First-principles data

PBEsol predicts that V3Mn3Sn2 intermetallic (space group P-6m2) ((0001) in-plane biaxial strain of +1.6%) has a strain normal to the (0001) plane of -1.823 %. PBE gives CHf2N3Ta2 (space group P-6m2) a density of 13.89 g/cm³, a mean distance to the nearest neighbour of 2.234 Å, a lattice constant a of 3.150 Å, a lattice constant c of 10.75 Å and a mean distance from the Hf site to its 6 nearest neighbours of 2.265 Å. MACE-MPA-0 (machine-learned potential) gives Cu2CoGa intermetallic (space group Fm-3m) an elastic constant C11 of 124.4 GPa, an elastic constant C12 of 147.3 GPa and an elastic constant C44 of 104.9 GPa. PET-OMat-S (machine-learned potential) predicts that La4N2O3 (space group P-6m2) (at a pressure of 4.5 GPa) has a volume of 17.6 Å³/atom. r2SCAN+rVV10 gives B2 PtTi (space group Pm-3m) a density of states within about 0.2 eV of the Fermi level of 1.312 states/eV per atom and a mean Fermi velocity of 4.094 10⁵ m/s. PBE gives LaLiNbO6Ti (space group F-43m) (remark: doubtful: it includes the strain energy of another functional's geometry) a formation energy of -2.86 eV/atom. PBE gives the yttrium gallium aluminum nitride YGa2Al3N6 (space group P3m1) a volume of 12.2 Å³/atom. PBEsol gives HfZrCrN3 (space group P3m1) a formation energy of -1.49 eV/atom. PBE gives BaCaO12Sb4 (space group P-31m) a mean electron effective mass of 0.41 m_e. PBE0@PBE gives the magnesium cadmium telluride MgCdTe2 (space group P3m1) (+1.5% [11-20] uniaxial strain) a calculated smallest direct gap of 2.865 eV. PBE predicts that Ge2NiPt3Si2 (space group Pm) ((001) in-plane biaxial strain of -4.5%) has a volume of 14.8 Å³/atom. PBE gives PtCu intermetallic (space group Pm-3m) a formation energy of -0.08 eV/atom. PET-MAD-S 1.6 (machine-learned potential) predicts that a sheet of SnS2 (+3% biaxial strain in its plane) (remark: without LO-TO splitting) has a highest zone-center phonon frequency of 348 cm-1. WC predicts that Co5Cu intermetallic (space group P-62m) has a net magnetic moment of 1.33 μB/atom. PBE predicts that ZrWS2 (space group Pmm2) (-1% uniaxial strain along [010]) (remark: doubtful) has an energy relative to the unstrained cell of 1.291 meV/atom. PBEsol gives the potassium copper manganese sulfide KCu3MnS4 (space group P-43m) a volume of 20.4 Å³/atom. PBE+D3(BJ) predicts that S3SeSn2 (space group Pm) ((100) in-plane biaxial strain of +3%) has a hole mass (harmonic mean over directions) of 0.488 m_e, an energy relative to the unstrained cell of 16.17 meV/atom and a mean in-plane stress, positive in tension of 3.617 GPa. PET-OMAD-S+D3(BJ) (machine-learned potential) gives Cd5S3Se2 (space group R3m) (+2% biaxial strain in the (0001) plane, other dimensions held) an energy relative to the unstrained cell of 8.318 meV/atom and a mean in-plane stress, positive in tension of 2.519 GPa. RPBE gives the gold selenide Au2Se3 (space group Fdd2) a volume of 26.1 Å³/atom. HSEsol gives Al5BN6 (space group P3m1) a calculated band gap of 5.53 eV. GW (G0W0@PBEsol) gives MgZnSeTe (space group Pmm2) a calculated band gap of 2.25 eV. AM05 predicts that Cd5S2SeTe2 (space group I-4m2) (-2.4% [001] uniaxial strain) has a volume of 29.4 Å³/atom. PBE gives Al3As2P (space group I-4m2) a transverse speed of sound in a polycrystal of 3.625 km/s and an elastic Debye temperature of 424.2 K. PET-OMAD-S+D3(BJ) (machine-learned potential) predicts that MoSTe (space group R3m) ((0001) in-plane biaxial strain of -3%) has a lowest optical phonon at the zone centre (negative if imaginary) of 154.6 cm⁻¹.